crystal  space group  case  theory  remark  result
ZrW2AlC2  P63/mmc, #194  at the lattice parameters of ZrTa2AlC2  r2SCAN  -  N(E) within ~0.4 eV of E_F 0.489 states/eV per atom
Si2GeP4  Imma  -  optB86b-vdW  -  N(E) within ~0.4 eV of E_F 0.401 states/eV per atom
La4Pb3GeO4  I4mm, #107  -  GAM  doubtful  N(E) within ~0.4 eV of E_F 0.403 states/eV per atom
EuZn  P4/mmm, #123  -  PBEsol  -  N(E) within ~0.4 eV of E_F 2.725 states/eV per atom; highest spin moment of any atom 6.796 μB
Zr2SnPtSe4Te4  Cm, #8  -  LDA  -  N(E) within ~0.4 eV of E_F 0.242 states/eV per atom
Pt5S3Se5Te2  P3m1, #156  at 4 gigapascals  rVV10  -  N(E) within ~0.4 eV of E_F 0.312 states/eV per atom
Ga3Al4P6Sb  R3m, #160  -  PBEsol  -  N(E) within ~0.4 eV of E_F 0.067 states/eV per atom; Voigt–Reuss–Hill shear modulus 41.40 GPa; Hill-averaged Young's modulus 105.7 GPa; elastic stiffness constant C11 139.4 GPa; elastic stiffness constant C12 50.67 GPa; elastic stiffness constant C13 43.28 GPa
Cr4IrRh3  I4/mmm, #139  -  MS-PBEl  -  N(E) within ~0.4 eV of E_F 0.928 states/eV per atom
Ag2Sb2O7  C2/m  -  r2SCAN+rVV10  -  N(E) within ~0.4 eV of E_F 0.276 states/eV per atom
Ga2SbTe3Se  Cm  -  LDA  -  N(E) within ~0.4 eV of E_F 0.446 states/eV per atom
FrRbS4  C2/m, #12  -  PBEsol  -  N(E) within ~0.4 eV of E_F 0.510 states/eV per atom; highest phonon frequency at q = 0 for the cell used in the calculation 542.9 cm⁻¹
Ti4Mo4C3N  I4mm, #107  -  PBEsol  -  N(E) within ~0.4 eV of E_F 0.382 states/eV per atom; Voigt–Reuss–Hill shear modulus 136.4 GPa; Hill-averaged Young's modulus 346.9 GPa; elastic stiffness constant C11 464.2 GPa; elastic stiffness constant C12 101.9 GPa; elastic stiffness constant C13 166.1 GPa
Ta4NbBi  Amm2, #38  -  PBEsol  -  N(E) within ~0.4 eV of E_F 0.734 states/eV per atom; highest phonon frequency at q = 0 for the cell used in the calculation 211.4 cm⁻¹; mixing enthalpy with respect to Cmmm Nb5Bi and Cmmm Ta5Bi 5.908 meV atom⁻¹
Hf6VMoSi4  C2/m, #12  -  MS0  doubtful: the average over energy may be far from the value at the Fermi level itself, and can even change the other way  N(E) within ~0.4 eV of E_F 0.605 states/eV per atom
Fr2Li2ZnCuPo4  C222, #21  -  HSE06  -  N(E) within ~0.4 eV of E_F 0.365 states/eV per atom; mixing enthalpy with respect to I-4m2 FrLiZnPo2 and I-4m2 FrLiCuPo2 13.44 meV atom⁻¹
MnP-type ZrTe  Pnma  -  HISS  -  N(E) within ~0.4 eV of E_F 0.334 states/eV per atom